DFT results

With GGA-PBE, we obtain for a free-standing 2D crystal of boron nitride (BN) (#187) (2-layer) (remark: doubtful) an electron affinity of 1.37 eV. In experiments on BN (cubic, F-43m), the electron affinity is -0.3 eV. With LAK, we obtain for EuVSe4 (#141) a net magnetization of 1.00 Bohr magnetons per atom. With GGA-PBEsol, we obtain for the (10-10) surface of α-quartz SiO2 (P3121) (10.0 Å film) a surface energy per unit area of 2.01 J m-2. In the lab, the (10-10) surface of SiO2 (P3121) shows a surface energy of 1.03 J/m² (quartz, (10-10) face). With GGA-PBE, we obtain for K2NaAlP2 (#72) an incompressibility of 25 GPa.